{"formula": "gas-phase dissociation RuMeCl → RuCl + CH3", "xc": "PBE0-D3(BJ)//ωB97X-D3(BJ)", "remark": "not checked against measurements; a ground state's spin is unsure", "BDE at 0 K [eV]": 2.23}
{"formula": "gas-phase dissociation Rh(C5Me5)(C2H4) → Rh(C2H4) + C5Me5", "xc": "B2GP-PLYP-D3(BJ)//ωB97X-D3(BJ)", "remark": "not checked against measurements", "BDE at 0 K [eV]": 3.67}
{"formula": "the gas-phase dissociation Sc(SiMe3)Cl2 → Sc(SiMe3)Cl + Cl", "xc": "B2GP-PLYP-D3(BJ)//ωB97X-D3(BJ)", "remark": "not checked against measurements", "BDE at 0 K [eV]": 5.32}
{"formula": "unimolecular gas-phase decomposition of SeH(CF3) to SeH + CF3", "xc": "B2GP-PLYP-D3(BJ)//ωB97X-D3(BJ)", "remark": "not checked against measurements", "BDE at 0 K [eV]": 2.62}
{"formula": "the gas-phase dissociation AlMe(acac) → AlMe + acac", "case": "acac: acetylacetonato", "xc": "r2SCAN-D4//ωB97X-D3(BJ)", "remark": "not checked against measurements", "BDE at 0 K [eV]": 4.31}
{"formula": "gas-phase dissociation Te(OH)(OMe) → Te(OMe) + OH", "xc": "ωB97M-V//ωB97X-D3(BJ)", "remark": "not checked against measurements", "BDE at 0 K [eV]": 2.82}
{"formula": "gas-phase dissociation RuMe(CO)2 → RuMe(CO) + CO", "xc": "ωB97M-V//ωB97X-D3(BJ)", "remark": "not checked against measurements", "BDE at 0 K [eV]": 1.54}
{"formula": "the gas-phase dissociation VOF3 → VOF2 + F", "xc": "B2GP-PLYP-D3(BJ)//ωB97X-D3(BJ)", "remark": "not checked against measurements", "BDE at 0 K [eV]": 5.24}
{"formula": "gas-phase dissociation In(OiPr) → In + OiPr", "xc": "r2SCAN-D4//ωB97X-D3(BJ)", "remark": "not checked against measurements", "BDE at 0 K [eV]": 3.37}
{"formula": "removal of one fluorine atom from an isolated TaHF2 molecule to leave TaHF", "xc": "ωB97M-V//ωB97X-D3(BJ)", "remark": "not checked against measurements; a ground state's spin is unsure", "BDE at 0 K [eV]": 6.94}
{"formula": "removal of one chlorine atom from an isolated TiCl2(OH) molecule to leave TiCl(OH)", "xc": "ωB97M-V//ωB97X-D3(BJ)", "remark": "not checked against measurements", "BDE at 0 K [eV]": 4.65}
{"formula": "the gas-phase dissociation (COF)2 → FCO + FCO", "case": "parent molecule: oxalyl fluoride", "xc": "PBE0-D3(BJ)//ωB97X-D3(BJ)", "remark": "not checked against measurements", "BDE at 0 K [eV]": 3.59}
{"formula": "gas-phase dissociation Bi(OMe) → Bi + OCH3", "xc": "ωB97M-V//ωB97X-D3(BJ)", "remark": "not checked against measurements", "BDE at 0 K [eV]": 2.17}
{"formula": "gas-phase dissociation CoMe(CO) → CoMe + CO", "xc": "ωB97M-V//ωB97X-D3(BJ)", "remark": "not checked against measurements; unsure, as CCSD(T) disagrees", "BDE at 0 K [eV]": 1.20}
{"formula": "removal of one fluorine atom from an isolated OsOF molecule to leave OsO", "xc": "ωB97M-V//ωB97X-D3(BJ)", "remark": "not checked against measurements; a ground state's spin is unsure; spin-contaminated; lacks the spin-orbit correction", "BDE at 0 K [eV]": 5.76}
{"formula": "removal of one oxygen atom from an isolated WO2F molecule to leave WOF", "xc": "B2GP-PLYP-D3(BJ)//ωB97X-D3(BJ)", "remark": "not checked against measurements", "BDE at 0 K [eV]": 7.32}
{"formula": "removal of one chlorine atom from an isolated ZrCl(NH2)2 molecule to leave Zr(NH2)2", "xc": "B2GP-PLYP-D3(BJ)//ωB97X-D3(BJ)", "remark": "not checked against measurements; a ground state's spin is unsure", "BDE at 0 K [eV]": 5.55}
{"formula": "the gas-phase dissociation CF3CH2 → CF3CH + H", "case": "parent molecule: 2,2,2-trifluoroethyl radical", "xc": "r2SCAN-D4//ωB97X-D3(BJ)", "remark": "not checked against measurements", "BDE at 0 K [eV]": 4.67}
{"formula": "the gas-phase dissociation IO → O + I", "xc": "PBE0-D3(BJ)//ωB97X-D3(BJ)", "remark": "not checked against measurements", "BDE at 0 K [eV]": 2.29}
{"formula": "removal of one oxygen atom from an isolated MoO2Br molecule to leave MoOBr", "xc": "r2SCAN-D4//ωB97X-D3(BJ)", "remark": "not checked against measurements", "BDE at 0 K [eV]": 6.47}
{"formula": "removal of one chlorine atom from an isolated NCl2 molecule to leave NCl", "xc": "CCSD(T)//ωB97X-D3(BJ)", "remark": "not checked against measurements", "BDE at 0 K [eV]": 1.88}
{"formula": "the gas-phase dissociation TiCpH3 → TiH3 + Cp", "xc": "PBE0-D3(BJ)//ωB97X-D3(BJ)", "remark": "not checked against measurements", "BDE at 0 K [eV]": 3.87}
{"formula": "gas-phase dissociation GaMe(OtBu) → GaMe + OtBu", "xc": "B2GP-PLYP-D3(BJ)//ωB97X-D3(BJ)", "remark": "not checked against measurements", "BDE at 0 K [eV]": 2.52}
{"formula": "removal of one oxygen atom from an isolated FeOCl2 molecule to leave FeCl2", "xc": "ωB97M-V//ωB97X-D3(BJ)", "remark": "not checked against measurements; unsure, as CCSD(T) disagrees", "BDE at 0 K [eV]": 1.81}
{"formula": "unimolecular gas-phase decomposition of SiH3(NiPr2) to SiH3 + NiPr2", "xc": "ωB97M-V//ωB97X-D3(BJ)", "remark": "not checked against measurements", "BDE at 0 K [eV]": 3.79}
{"formula": "gas-phase dissociation GeH2(py) → GeH(py) + H", "case": "py: pyridine", "xc": "CCSD(T)//ωB97X-D3(BJ)", "remark": "not checked against measurements", "BDE at 0 K [eV]": 2.92}
{"formula": "the gas-phase dissociation Hf(SMe)4 → Hf(SMe)3 + SMe", "xc": "B2GP-PLYP-D3(BJ)//ωB97X-D3(BJ)", "remark": "not checked against measurements", "BDE at 0 K [eV]": 4.14}
{"formula": "removal of one bromine atom from an isolated ZrCl2Br molecule to leave ZrCl2", "xc": "B2GP-PLYP-D3(BJ)//ωB97X-D3(BJ)", "remark": "not checked against measurements", "BDE at 0 K [eV]": 4.66}
{"formula": "the gas-phase dissociation MoHF4 → MoHF3 + F", "xc": "r2SCAN-D4//ωB97X-D3(BJ)", "remark": "not checked against measurements", "BDE at 0 K [eV]": 4.11}
{"formula": "gas-phase dissociation V(NEtMe) → V + NEtMe", "xc": "B2GP-PLYP-D3(BJ)//ωB97X-D3(BJ)", "remark": "not checked against measurements; a ground state's spin is unsure", "BDE at 0 K [eV]": 2.77}
{"formula": "the gas-phase dissociation RuFCl → RuCl + F", "xc": "CCSD(T)//ωB97X-D3(BJ)", "remark": "not checked against measurements", "BDE at 0 K [eV]": 4.99}
{"formula": "gas-phase dissociation Rh(hfac)(CO)2 → Rh(CO)2 + hfac", "case": "hfac: hexafluoroacetylacetonato", "xc": "B2GP-PLYP-D3(BJ)//ωB97X-D3(BJ)", "remark": "not checked against measurements", "BDE at 0 K [eV]": 4.63}